Calculated properties

Pb2SnSe3 (space group P-3m1)
functional: SevenNet-l3i5 (machine-learned potential)
formation energy: -0.5 eV per atom

ZnCd2S2Se (space group P1)
functional: r2SCAN
theoretical band gap: 1.1 eV